Calculated properties

compound; system; functional; remark; thermodynamic threshold (T = 0 K) [eV]
gas-phase dissociative ionization e⁻ + RhCp(CO)(NCMe) → Rh(CO)(NCMe) + Cp⁺ + 2 e⁻; NCMe: acetonitrile; r2SCAN-D4//ωB97X-D3(BJ); not checked against measurements; 11.27
Br⁻ + BeBr⁺ ion-pair channel of gas-phase BeBr2 under electron impact; -; r2SCAN-D4//ωB97X-D3(BJ); not checked against measurements; 10.03
gas-phase W(CO)4(OH2)⁺ production via e⁻ + W(CO)5(OH2) → W(CO)4(OH2)⁺ + CO + 2e⁻; -; ωB97M-V//ωB97X-D3(BJ); "not checked against measurements; far from the other functionals"; 8.70
reaction MoF(NH2)(g) + e⁻ → MoF(g) + NH2⁻(g); -; ωB97M-V//ωB97X-D3(BJ); not checked against measurements; 2.81